Simulation summary

| compound | symmetry | system | theory | remark | result |
|---|---|---|---|---|---|
| Mo₃CoNi₂Si₃ | Imm2 | - | r2SCAN+rVV10 | - | density of states within about 0.2 eV of the Fermi energy 0.788 states/eV per atom |
| Ga₄AlBN₄BiSb | Cm | - | vdW-DF3-opt2 | doubtful: it includes the strain energy of another functional's geometry | formation enthalpy -0.07 eV per atom |
| Sr₅CaZn₆ | C2/m | substitutional hafnium impurity at the strontium site (site 3 of 3), 1 in 15 | WC | doubtful: it includes the strain energy of another functional's geometry | ΔE_sub 0.43 eV |
| BaCu₂Al | - | (101̄0) slab, about 7 Å thick (on the ordered crystal's own axes), with Ag for the outermost Cu | DFT (PBEsol) | - | calculated VBM–CBM gap 0.00 eV |